Computed values

Formula & Space group & Case & Method & Remark & ¹⁷O C$_{Q}$ [MHz] & Voronoi atomic spin population ρ [electrons] \\
\hline
polar orthorhombic HfO$_{2}$ & Pca2$_{1}$ & substitutional W impurity at the Hf site, charge 0, spin 1, about C1 symmetry, nucleus: O with 1 W at 2.10 Å and 3 Hf at 2.15 to 2.25 Å, 2.1 Å from the atom with the most spin & r2SCAN on HSE06 geometries & the electron may be partly the host's own & 1.63 & 0.064 \\